First-principles data

LDA on r2SCAN+rVV10 geometries run on a free-standing (101) film of 5 cation layers cut from polar orthorhombic (Pca21) ZrO2, polar axis c, bare (remark: not checked against measurements; includes the effect of the field from its faces' net charge; it may have no barrier to the lower form; only metastable) finished: surface excess energy per unit area relative to the parent crystal, averaged over both sides = 1.905 J/m², energy with respect to the bulk monoclinic (P21/c) phase = 922.1 meV per cation
LDA on r2SCAN+rVV10 geometries run on freestanding (100)-oriented film of rocksalt GaN (Fm-3m, 8 cation layers thick), 2×2 supercell, 2 HF adsorbed on each surface per 36 Å² cell (remark: not checked against measurements; the film left that phase as it relaxed, and what it became depends on the search) finished: surface excess energy per unit area relative to the parent crystal and gaseous HF at 0 K, averaged over both sides = -4.827 J/m², energy relative to bulk wurtzite (P63mc) and isolated HF at 0 K = 202.5 meV per cation, total-energy change on adsorption per HF added to the pristine slab (negative if stabilizing) = -6.749 eV
r2SCAN on r2SCAN+rVV10 geometries run on free-standing Hf0.5Zr0.5O2 slab (parent phase: polar orthorhombic Pca21, orientation: (101), cation layers: 8), [001] polar axis, Hf and Zr on alternating atomic planes, NH3 adsorbed on both surfaces at 3 per 37 Å² each (remark: not checked against measurements; includes the effect of the field from its faces' net charge; it may have no barrier to the lower form; only metastable) finished: surface excess energy per unit area relative to the parent crystal and gaseous NH3 at 0 K, averaged over both sides = 0.611 J/m², energy measured from the monoclinic (P21/c) bulk and a reservoir of free NH3 at 0 K = 230.0 meV per cation
HSE06 on r2SCAN+rVV10 geometries run on free-standing HfO2 slab (parent phase: polar orthorhombic Pca21, orientation: (101), cation layers: 8), top and bottom surfaces each with 1 adsorbed HF per 36 Å² cell, polar direction c (remark: not checked against measurements; includes the effect of the field from its faces' net charge; it may have no barrier to the lower form; only metastable) finished: surface excess energy per unit area relative to the parent crystal and gaseous HF at 0 K, averaged over both sides = 0.646 J/m², energy measured from the monoclinic (P21/c) bulk and a reservoir of free HF at 0 K = 256.0 meV per cation